At the PBEsol level, ordered Mg0.5Zn0.5HfO3 (R3) (+1% biaxial strain in the (11-20) plane) shows a volume of 11.5 Å³/atom.